aqueous [Hf(H3SiO4)2(H2O)6]²⁺, dodecahedral, singlet, ligand bound by 2 O, protonated at O ×6; ligand, in any protonation state: silicate by B3LYP-D4/C-PCM with no outer waters → minimum bond distance r(Hf–O_lig) 2.017 Å, maximum Hf–O distance to the ligand 2.022 Å, shortest Hf–OH2 bond length 2.281 Å, Hf–H2O bond length (max) 2.349 Å